| Crystal | Space group | Case | Functional | Result |
|---|---|---|---|---|
| TiO2(B) | C2/m | -1.5% biaxial strain in the (001) plane | GFN1-xTB (tight binding) | elastic strain energy 4.628 meV/atom; average in-plane stress (tensile positive) -4.820 GPa |
| Al2 Cl1 N1 | - | 2D sheet | HSE06+D3(BJ) | electron affinity (EA) 2.6 eV |
| Au6 Cd1 Li1 | P4/mmm | [110]–[001] shear strain: +3% | SevenNet-0 (machine-learned potential) | elastic strain energy 0.251 meV/atom; σ_shear 0.164 GPa |
| C1 Ge2 Si2 Sn1 | Imm2 | +3.6% (100) biaxial strain | PBE | longest Sn–neighbour distance in the first coordination sphere 2.326 Å; strain perpendicular to the (100) plane -1.314 % |